Calculated properties

CaCdO2 (P3121); SCAN+rVV10; volume 16.2 Å³ per atom
Ga3AlSb4 (Amm2); PET-OMAD-S (machine-learned potential); volume 28.7 Å³ per atom
HfTi3Cu2 (P4mm); r2SCAN meta-GGA; volume 16.0 Å³ per atom
V3GaO8 (Cm), ε_[010] = -2.4%, uniaxial; HSE06 hybrid DFT; volume 11.2 Å³ per atom
Ba2SrSnO (P4/mmm); LAK; volume 32.2 Å³ per atom
RbKMg2Sb2 (P4mm); PET-OMat-S (machine-learned potential); volume 33.9 Å³ per atom
La2In2TeSe3 (Pm); PET-OMAD-S (machine-learned potential); volume 27.0 Å³ per atom
SbAsP6 (R3); HSE06 hybrid DFT; volume 21.7 Å³ per atom
Ga3Al3TeSe2S3 (P31m), -1% isotropic strain within the (0001) plane; DFT-LDA; volume 23.1 Å³ per atom
BaAuAlGe2 (I4mm); GGA-PBEsol; volume 22.1 Å³ per atom
GaAlNP (Pmc21), at 6 GPa; GGA-PBEsol; volume 14.4 Å³ per atom
K2CaTiS4 (P2/m); BEEF-vdW; volume 24.3 Å³ per atom
Cr3N (P6322), -1.5% isotropic strain within the (0001) plane; HSE12s; volume 9.4 Å³ per atom
CuTaGe (I4/mmm); GGA-PBEsol; volume 14.4 Å³ per atom
Ca4PtPd (C2/m); GGA-PBEsol; volume 31.3 Å³ per atom
MgCd2HgS4 (I-42m); mBEEF; volume 25.0 Å³ per atom